According to RPBE on r²SCAN geometries, Au migration by the vacancy mechanism in NbN (space group P-6m2) (on N's site, paired with a vacancy of N) (remark: not checked against measurements; the host rearranges differently round the pair and the lone vacancy) has a solute-vacancy binding energy (positive if they attract) of 0.90 eV.

At the PBEsol on r²SCAN geometries level, vacancy-assisted Bi migration in tetragonal WSi₂ (space group I4/mmm) (substituting for Si, as a complex with a vacant Si site) (remark: not checked against measurements; may not be converged with the cell's size) shows a solute-vacancy binding energy (positive if they attract) of 1.23 eV.

According to r2SCAN, vacancy-assisted La migration in hexagonal Ti₅Si₃ (space group P6₃/mcm) (substituting for Ti, as a complex with a vacant Ti site) (remark: not checked against measurements) has a solute-vacancy binding energy (positive if they attract) of 0.63 eV.

According to RPBE on r²SCAN geometries, Sn migration by the vacancy mechanism in MoC (space group P-6m2) (on C's site, paired with a vacancy of C) (remark: not checked against measurements) has a solute-vacancy binding energy (positive if they attract) of 0.37 eV.

At the optB86b-vdW on r²SCAN geometries level, vacancy-assisted Ta migration in trigonal Nb₂N (space group P3̄1m) (substituting for Nb, as a complex with a vacant Nb site) (remark: not checked against measurements) shows a solute-vacancy binding energy (positive if they attract) of 0.03 eV.

At the RPBE on r²SCAN geometries level, vacancy-assisted Ge migration in tetragonal IrO₂ (space group P4₂/mnm) (substituting for Ir, as a complex with a vacant Ir site) (remark: not checked against measurements) shows a solute-vacancy binding energy (positive if they attract) of 0.00 eV.

At the RPBE on r²SCAN geometries level, vacancy-assisted Nb migration in cubic RuAl (space group Pm3̄m) (substituting for Al, as a complex with a vacant Al site) (remark: not checked against measurements; the vacancy wasn't relaxed in its final electronic state; in the lowest pair an atom of Ru has filled the Al vacancy and left its own site empty) shows a solute-vacancy binding energy (positive if they attract) of -0.04 eV.

According to optB86b-vdW on r²SCAN geometries, vacancy-assisted Ir migration in cubic ZrC (space group Fm3̄m) (substituting for C, as a complex with a vacant C site) (remark: not checked against measurements) has a solute-vacancy binding energy (positive if they attract) of 0.39 eV.

According to PBEsol on r²SCAN geometries, vacancy-assisted Na migration in trigonal Ta₂C (space group P3̄m1) (substituting for Ta, as a complex with a vacant Ta site) (remark: not checked against measurements) has a solute-vacancy binding energy (positive if they attract) of 1.40 eV.

At the RPBE on r²SCAN geometries level, vacancy-assisted Y migration in hexagonal WC (space group P6̄m2) (substituting for W, as a complex with a vacant W site) (remark: not checked against measurements; may not be converged with the cell's size) shows a solute-vacancy binding energy (positive if they attract) of 1.44 eV.

According to r2SCAN, vacancy-assisted Sb migration in orthorhombic TiSi (space group Pnma) (Si-site substitution plus Si vacancy, b < c < a cell convention) (remark: not checked against measurements) has a solute-vacancy binding energy (positive if they attract) of 1.09 eV.

According to RPBE on r²SCAN geometries, vacancy-assisted Cd migration in cubic Ni₃Si (space group Pm3̄m) (substituting for Ni, as a complex with a vacant Ni site) (remark: not checked against measurements) has a solute-vacancy binding energy (positive if they attract) of 0.45 eV.

At the r2SCAN level, vacancy-assisted Sn migration in orthorhombic MoN (space group Pnma) (Mo-site substitution plus Mo vacancy, b < c < a cell convention) (remark: not checked against measurements; the perfect host can distort, which makes this less sure; a structure wasn't relaxed in its final electronic state) shows a solute-vacancy binding energy (positive if they attract) of 1.14 eV.

According to r2SCAN, vacancy-assisted Bi migration in cubic TiC (space group Fm3̄m) (substituting for Ti, as a complex with a vacant Ti site) (remark: not checked against measurements) has a solute-vacancy binding energy (positive if they attract) of 3.20 eV.

At the RPBE on r²SCAN geometries level, vacancy-assisted La migration in cubic TaC (space group Fm3̄m) (substituting for Ta, as a complex with a vacant Ta site) (remark: not checked against measurements) shows a solute-vacancy binding energy (positive if they attract) of -0.05 eV.

At the RPBE on r²SCAN geometries level, Be migration by the vacancy mechanism in Ru2Al3 (space group I4/mmm) (on Ru's site, paired with a vacancy of Ru) (remark: not checked against measurements) shows a solute-vacancy binding energy (positive if they attract) of 0.39 eV.

At the r2SCAN level, vacancy-assisted Ta migration in hexagonal Ti₃SiC₂ (space group P6₃/mmc) (initial configuration Ta on Si site plus V(Si), ground-state pair has Ta shifted to the Ti site) (remark: not checked against measurements; the host rearranges differently round the pair and the lone vacancy) shows a solute-vacancy binding energy (positive if they attract) of -0.02 eV.

At the RPBE on r²SCAN geometries level, vacancy-assisted Zr migration in trigonal Ni₂Al₃ (space group P3̄m1) (substituting for Ni, as a complex with a vacant Ni site) (remark: not checked against measurements; a lower resting form in this method isn't counted; the host rearranges differently round the pair and the lone vacancy; in the lowest pair an atom of Al has filled the Ni vacancy and left its own site empty) shows a solute-vacancy binding energy (positive if they attract) of 0.36 eV.

According to optB86b-vdW on r²SCAN geometries, Au migration by the vacancy mechanism in RhAl (space group Pm-3m) (on Rh's site, paired with a vacancy of Rh) (remark: not checked against measurements) has a solute-vacancy binding energy (positive if they attract) of 0.37 eV.

At the RPBE on r²SCAN geometries level, vacancy-assisted La migration in hexagonal VN (space group P6̄m2) (V-site substitutional–vacancy pair, vacancy also on the V site) (remark: not checked against measurements; a structure wasn't relaxed in its final electronic state) shows a solute-vacancy binding energy (positive if they attract) of 2.21 eV.

According to PBEsol on r²SCAN geometries, vacancy-assisted Os migration in cubic IrAl (space group Pm3̄m) (initial configuration Os on Al site plus V(Al), ground-state pair has Os shifted to the Ir site) (remark: not checked against measurements; the host rearranges differently round the pair and the lone vacancy) has a solute-vacancy binding energy (positive if they attract) of 0.54 eV.

At the RPBE on r²SCAN geometries level, vacancy-assisted Mg migration in hexagonal Ti₂AlC (space group P6₃/mmc) (substituting for Al, as a complex with a vacant Al site) (remark: not checked against measurements) shows a solute-vacancy binding energy (positive if they attract) of 0.02 eV.